Simulation summary

compound; symmetry; theory; remark; heat of formation [eV atom⁻¹]
Al3In2As5; No. 44; GGA-PBEsol; -; -0.33
AlCu2Ti3; No. 123; GGA-PBEsol; -; -0.19
Al4SbAsBi2; No. 82; WC; -; -0.10
Zn5CuIr2; No. 139; r²SCAN; -; -0.22
Cd2Pb2AsP2Sb; C2; HSE; -; 0.03
Al5Hf; No. 65; r2SCAN-L; -; -0.21
Fe2RuCuSr2Si4; No. 21; HSE; doubtful; -0.39
Cd2SrRb2S4; No. 12; TM; doubtful: it includes the strain energy of another functional's geometry; -1.24
LuLaLi2Te4; No. 10; r²SCAN; -; -1.52
AlCa2N4; No. 139; rMS-RPBEl; -; 0.18
IrNiMg2; No. 225; GGA-PBEsol; -; -0.20
ZrCd2N2; No. 164; r2SCAN+SOC; -; -0.67
NiPtFe; No. 107; MACE-MPA-0 (machine-learned potential); -; -0.13
Ba4AsBiO; No. 107; SevenNet-l3i5 (machine-learned potential); -; -1.50
distrontium stannate; No. 55; MACE-MPA-0 (machine-learned potential); -; -2.53
MnCd4Se2Te3; No. 44; HSE; not the ground state; -0.68
Ag2CaBaTe2F2; No. 99; AM05; doubtful: it includes the strain energy of another functional's geometry; -1.85
Sn3Cu2; No. 164; r2SCAN-L; -; 0.16
TaNi6Cd; P4/mmm; r²SCAN; -; -0.14
zirconium orthogermanate; No. 65; N12; -; -2.47
Ca3STe2; P-3m1; optB88-vdW; -; -2.03
NbSi; No. 62; DFT-LDA; -; -0.62
Ca2Sr4P3At3; No. 12; GGA-PBEsol; -; -1.42
InSr2Si; No. 38; GGA-PBEsol; -; -0.45